DFT results

We ran r2SCAN+rVV10 with HSE06 band edges on rock-salt MgO(100) grown on trigonal Te(10-10) and found that its valence band offset of the film with respect to the substrate is -1.79 eV and its conduction band offset of the film with respect to the substrate is 4.49 eV.